Calculated properties

Formula & Symmetry & Method & Volume [Å^3/atom] \\
\hline
Na2UO3(TeO3) & R3 & r2SCAN meta-GGA & 14 \\
Sc$_{6}$CuGa$_{5}$ & Cmmm & r2SCAN meta-GGA & 18 \\
Li$_{2}$LaIrH$_{8}$ & P$\bar{3}$ & r2SCAN meta-GGA & 9 \\
NiSnSe4 & Imma & r2SCAN meta-GGA & 24 \\
NpO$_{3}$ & I4/mcm & r2SCAN+U & 18 \\
NbPt$_{4}$Be$_{3}$ & P4/mmm & r2SCAN meta-GGA & 12 \\
Cs$_{2}$KCl$_{3}$ & P$\bar{3}$m1 & r2SCAN+rVV10 & 37 \\
ZrNbSe$_{4}$ & P2/m & r2SCAN+rVV10 & 24 \\